Calculated properties

With r2SCAN+U, we obtain for triclinic Ni9O10 in P-1 a net magnetic moment μ of 0.00 μB per atom. Calculations on monoclinic V2Gd5O12 in C2 with r2SCAN+U yield a net magnetic moment μ of 0.42 μB per atom. Calculations on Ba3FeSbO7 in I4mm with r2SCAN+U yield a net magnetic moment μ of 0.00 μB per atom. Calculations on La4IrO7 in C2/m with r²SCAN yield a net magnetic moment μ of 0.03 μB per atom. With r2SCAN+U, we obtain for ZnMoO2 in R-3m a net magnetic moment μ of 0.00 μB per atom. Calculations on trigonal W2VSe2S4 in P3m1 with r2SCAN+rVV10 yield a net magnetic moment μ of 0.11 μB per atom. With r2SCAN+U, we obtain for trigonal cobalt antimonate in P-31m a net magnetic moment μ of 0.00 μB per atom. Calculations on weberite-type TaGd3O7 in C222_1 with r²SCAN yield a net magnetic moment μ of 0.00 μB per atom. Calculations on chromium germanium carbide MAX phase in P6_3/mmc with r²SCAN yield a net magnetic moment μ of 0.00 μB per atom. Calculations on double perovskite ReInSr2O6 with r²SCAN yield a net magnetic moment μ of 0.20 μB per atom. Calculations on monoclinic IrMgO4 in P2_1/c with r²SCAN yield a net magnetic moment μ of 0.00 μB per atom. With r²SCAN, we obtain for monoclinic GdKP4O12 in C2/c a net magnetic moment μ of 0.39 μB per atom. Calculations on monoclinic lithium copper pyrophosphate in C2/c with r²SCAN yield a net magnetic moment μ of 0.00 μB per atom. Calculations on TiVO4 in I41md with r2SCAN+U yield a net magnetic moment μ of 0.17 μB per atom. Calculations on rhombohedral cobalt metastannate in R3c with r2SCAN+U yield a net magnetic moment μ of 0.00 μB per atom. Calculations on orthorhombic Mo2Sr3O7 in Immm with r2SCAN+U yield a net magnetic moment μ of 0.00 μB per atom. With r2SCAN+U, we obtain for tetragonal NiZnCaF6 in P4_2nm a net magnetic moment μ of 0.00 μB per atom. With r2SCAN+U, we obtain for Sc4V2O9 in P-3c1 a net magnetic moment μ of 0.00 μB per atom. Calculations on triclinic AgOF in P-1 with r²SCAN yield a net magnetic moment μ of 0.00 μB per atom. With r²SCAN, we obtain for orthorhombic FeMnP in Pnma a net magnetic moment μ of 1.33 μB per atom. With r²SCAN, we obtain for B2 CoFe in Pm-3m a net magnetic moment μ of 2.41 μB per atom. In experiments on it, the saturation moment per atom is 2.5 μB (ordered CsCl type, 298 K, atomically ordered, approximate value). Calculations on tetragonal Fe2Ba4S4I5 in I4/m with r2SCAN+rVV10 yield a net magnetic moment μ of 0.00 μB per atom. Calculations on triclinic Zr3Gd4O12 in P1 with r²SCAN yield a net magnetic moment μ of 0.00 μB per atom. With r²SCAN, we obtain for rhombohedral PtAgSr3O6 in R-3c a net magnetic moment μ of 0.00 μB per atom.